DFT-PBEsol run on TiNi2Si2 (I4/mmm, tetragonal) finished: lowest q = 0 optical phonon frequency ν_opt (minus sign if imaginary) = 173.0 cm^-1